DFT results

compound, symmetry, case, functional, remark, S at carrier concentration 1e+18 cm⁻³ and T = 600 K [μV K⁻¹], S at carrier concentration 1e+19 cm⁻³ and T = 600 K [μV K⁻¹], S at carrier concentration 1e+20 cm⁻³ and T = 600 K [μV K⁻¹], S at carrier concentration 1e+21 cm⁻³ and T = 600 K [μV K⁻¹]
euclase (BeAlSiO4(OH)), -, holes, HSE06 + SOC, -, 784, 586, 388, 188
BaAl2Si2O8, P21/c, holes, HSE06 + SOC, "The holes are so heavy that they may hop rather than move in bands, which the calculation assumes", 838, 639, 441, 244